With HSE06 on r²SCAN geometries, we obtain for a Ga atom (neighbours O at 1.90, 1.92, 2.04 and 2.05 Å; H at 1.55 Å; nearest metal In at 2.93 Å; 1.55 Å from the defect) at interstitial H (charge -1; as H on metal; nearest metals Ga at 1.5 Å, Zn at 2.7 Å, Ga at 2.8 Å, Ga at 3.0 Å and In at 3.0 Å) in amorphous InGaZnO4 of low density (5.24 g/cm³) (remark: such values missed their lab check; a learned potential made the glass; usually not the lowest form at this charge) a ⁷¹Ga quadrupole coupling constant (C_Q) of -40.2 MHz and an asymmetry η<sub>Q</sub> of the quadrupole coupling tensor of 0.35.